Computed values

DFT-LDA gives V substituting for Pt in PtIn2 (Fm-3m) (1 in 8) a density of states N(E) averaged over approximately E_F ± 0.4 eV of 0.474 states/eV per atom, a near-E_F spin polarization of 4.52 %, a total magnetic moment per cell of 2.242 Bohr magnetons and a highest spin moment of any atom of 1.837 Bohr magnetons. HSE06 hybrid DFT gives Sb_S (site 1 of 2) in a sheet of TiS₂I₂ (1 in 12) a computed energy gap between occupied and unoccupied states of 0.852 eV, a total magnetic moment per cell of 1 Bohr magnetons and a highest spin moment of any atom of 0.368 Bohr magnetons. GGA-PBEsol predicts that neutral V_W in WN (tungsten mononitride) (Pm3̄m) (48-atom cell) has a density of states N(E) averaged over approximately E_F ± 0.4 eV of 0.268 states/eV per atom. GGA-PBEsol gives a monoclinic Pt₃Si(010) slab (11.7 Å film) a WF of 5.27 eV. GGA-PBEsol predicts that YZrCo₂ (P4/mmm) has a volume of 16.7 Å³ per atom. GGA-PBEsol predicts that Mg₄Au₅Al (P4/mmm) has a formation enthalpy of -0.55 eV/atom. GGA-PBEsol predicts that PdPtNi₂SiGe (P2₁/m) has a computed bandgap energy of 0.00 eV. DD-r2SCANH predicts that Se_Br in AcOBr (actinium oxybromide) (P4/nmm) (6.25% Se) has a computed widest gap in the density of states around E_F of 3.293 eV, a computed energy gap between occupied and unoccupied states of 2.598 eV, a total magnetic moment per cell of 1 Bohr magnetons and a highest spin moment of any atom of 0.705 Bohr magnetons. SCAN+rVV10 predicts that a (001) slab of GaP (gallium monophosphide) (P4₂/mnm) (7.7 Å film) (remark: doubtful: it includes the strain energy of another functional's geometry) has a surface energy of 0.90 J m⁻². Experiment gives GaP (F-43m) a surface energy of 2 J/m² (single crystal, (111) face, indentation bend fracture). PBEsol+U gives a TiMn₂O₆(101̄0) slab (P3̄1m) (8.3 Å film) (remark: not the ground state) a highest spin moment of any atom of 2.942 Bohr magnetons. MACE-MPA-0 (machine-learned potential) gives Pb_Sn in ordered CaSn₀.₅Ge₀.₅Te₂ (P2/m) (1 in 4) a substitution energy of -0.24 eV. MACE-MPA-0 (machine-learned potential) gives neutral V_N (next to 6 Hf) in ScIn₂Hf₄N₇ (C2/m) (28-atom cell, from the pure elements) an energy of formation of 3.73 eV. vdW-DF2 predicts that Cd2ZnS2Te (P3m1) has a computed bandgap energy of 0.00 eV. r2SCAN meta-GGA predicts that Ta_Hf in ordered Hf₀.₅Ti₀.₅NiGe₂ (P4mm) (1 in 4) has a density of states N(E) averaged over approximately E_F ± 0.4 eV of 0.644 states/eV per atom. GGA-PBEsol gives P substituting for As in monazite-type LaAsO4 (P21/c) (1 in 4) a substitution energy of -3.93 eV. PET-MAD-S 1.6 (machine-learned potential) predicts that Ga_Al in In₆AlN₇ (R3m) (1 in 4) has a substitution energy of 1.60 eV. PET-OMat-S (machine-learned potential) gives neutral V_In in La₃RhPt₂In₃ (P31m) (27-atom cell, from the pure elements) an energy of formation of 1.52 eV. HSE06 hybrid DFT predicts that neutral Inᵢ in ordered In₀.₇₅Ga₀.₂₅P₀.₂₅Sb₀.₇₅ (P1) (32-atom cell, from the pure elements) (remark: doubtful: it includes the strain energy of another functional's geometry) has an energy of formation of 2.33 eV. GGA-PBEsol predicts that NaLiCa2In2F12 (P3) has a volume of 11.2 Å³ per atom. rMS-RPBEl predicts that a (110) surface slab of Y₂NiIn (about 7 Å thick (on the ordered crystal's own axes)) has a density of states N(E) averaged over approximately E_F ± 0.2 eV of 0.836 states/eV per atom. HISS predicts that ZrNiCuAl (P3̄m1) has a density of states N(E) averaged over approximately E_F ± 0.4 eV of 0.370 states/eV per atom. HISS predicts that delafossite CuAlO2 (R-3m) has a computed widest gap in the density of states around E_F of 4.493 eV and a computed energy gap between occupied and unoccupied states of 4.493 eV. r2SCAN meta-GGA predicts that neutral Vac_C in V₂CGe (R3m) (28-atom cell, from the pure elements) has an energy of formation of 1.99 eV. rVV10 gives MnCo₂Se₆ (C2/m) a density of states N(E) averaged over approximately E_F ± 0.2 eV of 0.532 states/eV per atom, a near-E_F spin polarization of 0.39 %, a shear modulus (VRH average) of 20.46 GPa, a polycrystalline Young's modulus (Hill) of 54.23 GPa, a highest spin moment of any atom of 2.821 Bohr magnetons and a Poisson's ratio (Hill) of 0.325.